Simulation summary

| crystal | space group | theory | energy separation between the spin-up and spin-down valence band maxima [eV] | E_CBM(opposite spin) − E_CBM [eV] |
|---|---|---|---|---|
| YCoB5O10 | P2_1/c | r²SCAN+U | 0.10 | 2.01 |
| Zr3IBr7 | P3m1 | r²SCAN+rVV10 | 0.10 | 0.39 |
| NaCrHf2F11 | P-1 | r²SCAN+U | 4.82 | 0.72 |
| K2EuF6 | Immm | r2SCAN meta-GGA | 0.16 | 3.84 |
| Na3Sr2UO6 | C2/m | r²SCAN+U | 1.41 | 0.23 |
| La4CoO8 | C2/c | r²SCAN+U | 0.03 | 0.18 |